Within PBE0-D4//rev-vdW-DF2, solid Bi(iPr)3 (molecular crystal, space group Pc, 2 formula units per primitive cell) (remark: the same calculation in rev-vdW-DF2 missed its lab check on differences between like compounds; melting and decomposition are ignored; this method overstates metal-organics' vapor pressures, on average over tenfold; the crystal's vibrations may need more k-points) is found to have a log10 VP (Pa, -25 °C) of 1.1, a log10 VP (Pa, 25 °C) of 3.6, a log10 VP (Pa, 75 °C) of 5.4 and a temperature giving 1 Torr saturation vapor pressure over the solid of 267 K. solid In(C7H14NOS)3 (C7H14NOS has SMILES CC(C)N(C(=O)[S-])C(C)C) (2 formula units per primitive cell of the P-1 molecular crystal) was studied in rev-vdW-DF2 (remark: this method missed its lab check on differences between like compounds; melting and decomposition are ignored; this method overstates metal-organics' vapor pressures, on average over tenfold; a very soft mode may overstate the entropy and pressure; this functional's sublimation energies depend on the pseudopotentials), where its log10 VP (Pa, 200 °C) equals 0.3. solid In2(C5H9O2)2(C4H9)4 (C5H9O2 has SMILES [O-]CC1CCCO1, C4H9 has SMILES [CH2-]C(C)C) (hypothetical molecular solid isotypic with the aluminum analogue, P-1, Z(primitive) = 1) was studied in r²SCAN+rVV10//rev-vdW-DF2 (remark: the same calculation in rev-vdW-DF2 missed its lab check on differences between like compounds; melting and decomposition are ignored), where its log10 VP (Pa, 25 °C) equals -9.6, its log10 VP (Pa, 150 °C) equals -0.7, its log10 VP (Pa, 200 °C) equals 1.5, its log10 VP (Pa, 250 °C) equals 3.3 and its temperature giving 1 Torr saturation vapor pressure over the solid equals 490 K. Within rev-vdW-DF2, solid Al(C5H7O3)3 (C5H7O3 has SMILES COC(=O)C=C(C)[O-]) (2 formula units per primitive cell of the P-1 molecular crystal) (remark: this method missed its lab check on differences between like compounds; melting and decomposition are ignored; this method overstates metal-organics' vapor pressures, on average over tenfold; this functional's sublimation energies depend on the pseudopotentials) is found to have a log10 VP (Pa, 25 °C) of -4.1, a log10 VP (Pa, 75 °C) of -0.6, a log10 VP (Pa, 125 °C) of 2.0 and a log10 VP (Pa, 175 °C) of 4.0. solid Ca(C14H23)2(thf) (C14H23 has SMILES CC(C)c1cc(C(C)C)c(C(C)C)[cH-]1) (molecular crystal, SG C2/c, 2 f.u./primitive cell, hypothetical packing modeled on the Sr analog) was studied in r²SCAN+rVV10//rev-vdW-DF2 (remark: the same calculation in rev-vdW-DF2 missed its lab check on differences between like compounds; melting and decomposition are ignored), where its log10 VP (Pa, 25 °C) equals -11.7, its log10 VP (Pa, 200 °C) equals -0.4, its log10 VP (Pa, 250 °C) equals 1.4, its log10 VP (Pa, 300 °C) equals 2.9 and its temperature giving 1 Torr saturation vapor pressure over the solid equals 545 K. Within rev-vdW-DF2, crystalline Sc(acac)3 (molecular crystal, space group Pbca, 8 formula units per primitive cell, hypothetical packing copied from the V analogue) (remark: this method missed its lab check on differences between like compounds; melting and decomposition are ignored; this method overstates metal-organics' vapor pressures, on average over tenfold; this functional's sublimation energies depend on the pseudopotentials) is found to have a log10 VP (Pa, 25 °C) of -4.4, a log10 VP (Pa, 75 °C) of -0.9, a log10 VP (Pa, 125 °C) of 1.7 and a log10 VP (Pa, 175 °C) of 3.6. solid Cr(C6H5F)(CO)3 (C6H5F has SMILES Fc1ccccc1) (4 formula units per primitive cell of the P21/c molecular crystal) was studied in rev-vdW-DF2 (remark: this method missed its lab check on differences between like compounds; melting and decomposition are ignored; this method overstates metal-organics' vapor pressures, on average over tenfold; this functional's sublimation energies depend on the pseudopotentials), where its log10 VP (Pa, 25 °C) equals -0.3, its log10 VP (Pa, 75 °C) equals 2.0, its log10 VP (Pa, 125 °C) equals 3.7 and its temperature giving 1 Torr saturation vapor pressure over the solid equals 351 K. solid Fe(tmeda)(hfac)2 (molecular crystal, space group C2/c, 2 formula units per primitive cell) was studied in r²SCAN-D4//rev-vdW-DF2 (remark: the same calculation in rev-vdW-DF2 missed its lab check on differences between like compounds; melting and decomposition are ignored; this method overstates metal-organics' vapor pressures, on average over tenfold; a very soft mode may overstate the entropy and pressure), where its log10 VP (Pa, 25 °C) equals -1.2, its log10 VP (Pa, 50 °C) equals 0.4, its log10 VP (Pa, 100 °C) equals 2.8, its log10 VP (Pa, 150 °C) equals 4.7 and its temperature giving 1 Torr saturation vapor pressure over the solid equals 357 K.